First-principles data

Cu2ZnGeTe4 [I-4], Cr substituting for Ge, 1 in 4 by hybrid DFT (HSE06) (remark: doubtful: it includes the strain energy of another functional's geometry) => substitution energy 0.6 eV